1. amorphous InZnO_x (In/Zn = 5/1), In atom (bonded to 5 O; 3.87 Å from the defect) at interstitial H (charge -1; as H on metal; nearest metals In at 1.8 Å, In at 1.9 Å, In at 2.1 Å, Zn at 3.1 Å and In at 3.4 Å): LAK on r2SCAN geometries (remark: such values missed their lab check, which had only other elements; a learned potential made the glass; the structure isn't a minimum in HSE06; usually not the lowest form at this charge) C_Q(¹¹⁵In) 312 MHz
2. amorphous InZnO_x (In/Zn = 2/1), In atom (bonded to 5 O and 1 H; to 5 O without the defect; 2.12 Å from the defect) at an O vacancy holding one H (charge +1; as H on metal; the missing O was bonded to 3 In and 1 Zn; nearest metals In at 2.3 Å, In at 2.4 Å, In at 2.4 Å, Zn at 2.7 Å and In at 2.9 Å): LAK on r2SCAN geometries (remark: such values missed their lab check, which had only other elements; a learned potential made the glass; the structure isn't a minimum in HSE06; includes a lasting rearrangement of the glass) C_Q(¹¹⁵In) -176 MHz
3. amorphous In-Ga-Zn oxide (In:Ga:Zn = 2:1:3), In atom (bonded to 6 O at 2.15 to 2.36 Å), defect-free, quenched sample 4: r2SCAN with semicore states (remark: such values missed their lab check, which had only other elements; a learned potential made the glass) C_Q(¹¹⁵In) 213 MHz
4. amorphous InGaO_x (In/Ga = 3/1), In atom (bonded to 6 O at 2.13 to 2.33 Å) (the higher in coupling of 2 such), defect-free, quenched sample 6: LAK on r2SCAN geometries (remark: such values missed their lab check, which had only other elements; a learned potential made the glass) C_Q(¹¹⁵In) -104 MHz
5. amorphous InGaO_x (In/Ga = 2/1), In atom (bonded to 5 O at 2.07 to 2.19 Å), defect-free, quenched sample 6: LAK on r2SCAN geometries (remark: such values missed their lab check, which had only other elements; a learned potential made the glass) C_Q(¹¹⁵In) -202 MHz
6. amorphous oxide with a metal composition of In:Ga:Zn = 10:1:1, In atom (with a share of the trapped electrons; neighbours O at 2.08, 2.11, 2.14 and 2.30 Å; nearest metal In at 2.86 Å; 1.54 Å from the defect) at an O vacancy (charge 0; the missing O was bonded to 4 In; nearest metals In at 1.5 Å, In at 1.9 Å, In at 2.4 Å, In at 2.6 Å and In at 3.7 Å): HSE06 on r2SCAN geometries (remark: such values missed their lab check, which had only other elements; a learned potential made the glass; includes a lasting rearrangement of the glass) C_Q(¹¹⁵In) -109 MHz, electric-field-gradient (EFG) asymmetry η 0.40
7. amorphous In$_{2}$O$_{3}$, In atom (bonded to 6 O; 3.71 Å from the defect) at interstitial H (charge -1; as a hydroxyl; nearest metals In at 2.6 Å, In at 2.7 Å, In at 2.7 Å, In at 2.9 Å and In at 2.9 Å): HSE06 on r2SCAN geometries (remark: such values missed their lab check, which had only other elements; a learned potential made the glass; metals trap two of the electrons, and in HSE06 such forms are almost never as stable as charge +1; includes a lasting rearrangement of the glass) C_Q(¹¹⁵In) 126 MHz
8. amorphous In-Ga-Zn oxide (In:Ga:Zn = 2:1:1), In atom (bonded to 6 O; 3.65 Å from the defect) at an O vacancy with one H 3.4 Å away (charge -1; as H on metal; the missing O was bonded to 3 In and 1 Zn; the metals nearest to the vacant site are Ga at 1.6 Å, In at 1.7 Å, In at 2.4 Å, Zn at 3.0 Å and In at 3.6 Å): HSE06 on r2SCAN geometries (remark: such values missed their lab check, which had only other elements; a learned potential made the glass; metals trap two of the electrons, and in HSE06 such forms are almost never as stable as charge +1) C_Q(¹¹⁵In) -132 MHz
9. amorphous oxide with a metal composition of In:Ga:Zn = 4:1:1, In atom (bonded to 5 O; to 6 O without the defect; 2.71 Å from the defect) at an O vacancy (charge 0; the missing O was bonded to 4 In; nearest metals In at 1.9 Å, In at 2.2 Å, In at 2.3 Å, In at 2.7 Å and In at 3.9 Å): r²SCAN (remark: such values missed their lab check, which had only other elements; a learned potential made the glass) C_Q(¹¹⁵In) -180 MHz, electric-field-gradient (EFG) asymmetry η 0.47
10. amorphous oxide with a metal composition of In:Ga:Zn = 2:3:1, In atom (bonded to 5 O at 2.03 to 2.38 Å), defect-free, quenched sample 4: r2SCAN with semicore states (remark: such values missed their lab check, which had only other elements; a learned potential made the glass) C_Q(¹¹⁵In) -320 MHz
11. amorphous InZnO_x (In/Zn = 1/2), In atom (bonded to 5 O at 2.07 to 2.20 Å), defect-free, quenched sample 5: LAK on r2SCAN geometries (remark: such values missed their lab check, which had only other elements; a learned potential made the glass; the sign means little, as η is near 1) C_Q(¹¹⁵In) -181 MHz
12. amorphous oxide with a metal composition of In:Ga:Zn = 3:2:1, In atom (bonded to 6 O; 3.31 Å from the defect) at interstitial H (charge +1; as a hydroxyl; nearest metals Zn at 2.3 Å, Ga at 2.4 Å, In at 2.6 Å, Ga at 3.0 Å and In at 3.0 Å): r²SCAN (remark: such values missed their lab check, which had only other elements; a learned potential made the glass) C_Q(¹¹⁵In) 224 MHz, electric-field-gradient (EFG) asymmetry η 0.68
13. amorphous oxide with a metal composition of In:Ga:Zn = 5:1:6, In atom (bonded to 5 O at 2.06 to 2.21 Å), defect-free, quenched sample 5: r2SCAN with semicore states (remark: such values missed their lab check, which had only other elements; a learned potential made the glass) C_Q(¹¹⁵In) -155 MHz
14. amorphous oxide with a metal composition of In:Ga:Zn = 5:1:3, In atom (bonded to 5 O and 1 H; to 5 O without the defect; 1.90 Å from the defect) at interstitial H (charge -1; as H on metal; nearest metals In at 1.8 Å, In at 1.9 Å, Zn at 2.7 Å, Zn at 3.4 Å and In at 3.4 Å): HSE06 on r2SCAN geometries (remark: such values missed their lab check, which had only other elements; a learned potential made the glass; usually not the lowest form at this charge; includes a lasting rearrangement of the glass) C_Q(¹¹⁵In) -201 MHz
15. amorphous oxide with a metal composition of In:Ga:Zn = 2:1:2, In atom (bonded to 6 O; 3.66 Å from the defect) at an O vacancy holding one H (charge +1; as H on metal; the missing O was bonded to 1 Ga and 3 Zn; nearest metals Zn at 2.0 Å, Zn at 2.2 Å, Ga at 2.3 Å, Zn at 2.7 Å and Zn at 3.3 Å): LAK on r2SCAN geometries (remark: such values missed their lab check, which had only other elements; a learned potential made the glass) C_Q(¹¹⁵In) 193 MHz
16. amorphous InGaO_x (In/Ga = 1/2), In atom (bonded to 6 O; to 5 O without the defect; 2.83 Å from the defect) at interstitial H (charge -1; as a hydroxyl; nearest metals Ga at 2.5 Å, Ga at 2.6 Å, In at 2.6 Å, Ga at 2.8 Å and In at 2.8 Å): HSE06 on r2SCAN geometries (remark: such values missed their lab check, which had only other elements; a learned potential made the glass; metals trap two of the electrons, and in HSE06 such forms are almost never as stable as charge +1; includes a lasting rearrangement of the glass) C_Q(¹¹⁵In) 312 MHz